Simulation summary

At the bond-order (force field) level, CdZn2Te3 in No. 9 shows a shear modulus (Hill average) of 20.91 GPa, a Young's modulus (Hill average) of 54.86 GPa, a Poisson's ratio (Hill average) of 0.312, a longitudinal speed of sound in a polycrystal of 3.604 km/s, a transverse speed of sound in a polycrystal of 1.885 km/s and an elastic Debye temperature of 203.3 K. According to MS-B86bl, Ta3NbMo2 in P4/mmm has a volume of 17 Å³/atom. At the r2SCAN-L level, MgCdHg2S4 in P3m1 shows a formation energy of -0.7 eV/atom. According to PET-MAD-S 1.6 (machine-learned potential), Cu6InGa in P-6m2 has a shear modulus (Hill average) of 50.33 GPa, a Young's modulus (Hill average) of 132.2 GPa, an elastic constant C11 of 178.8 GPa, an elastic constant C12 of 92.23 GPa, an elastic constant C13 of 78.58 GPa and an elastic constant C33 of 209.1 GPa. According to BEEF-vdW, Ba3Au2Zn2As4 in P-3m1 (+1.5% uniaxial strain along [1-100]) has a volume of 28 Å³/atom. At the SevenNet-0 (machine-learned potential) level, KGaTe2 in No. 140 shows a volume of 34 Å³/atom. At the DFT-PBEsol level, NaSrAlH6 in No. 216 (shear strain of +1.5% between the [001] and [110] directions) shows a static dielectric constant of 11. At the PET-OMat-S+D3(BJ) (machine-learned potential) level, Mn2CoAl in No. 216 ((110) in-plane biaxial strain of -1.5%) shows a volume of 11 Å³/atom. According to DFT-PBEsol, GaAl2P2As in No. 119 (uniaxial strain ∥ [110]: +3%) has a volume of 21 Å³/atom. According to hybrid DFT (HSE06), MgLu2RhO6 in R-3 has a magnetic moment of 0.1 μB/atom. At the EAM (force field) level, NiAg5 in No. 65 ((001) in-plane biaxial strain of +1.5%) (remark: without LO-TO splitting) shows a highest zone-center phonon of 185 cm-1. According to PET-MAD-S 1.6+D3(BJ) (machine-learned potential), Rb3Sc2AlSb3H3 in R3 has a formation energy of -0.6 eV/atom. According to MACE-MPA-0 (machine-learned potential), Hg3ZnS3Se in No. 156 has a bulk modulus of 47 GPa. According to r2SCAN+D4, Sr3GaPO3 in No. 194 (remark: doubtful) has a hole mass (harmonic mean over directions) of 1.075 m_e. At the DFT-PBEsol level, Au7Pt in No. 225 shows a density of states within about 0.2 eV of the Fermi level of 0.322 states/eV per atom. At the DFT (r2SCAN) level, SrCaCu2As2 in No. 164 shows a bulk modulus of 67 GPa.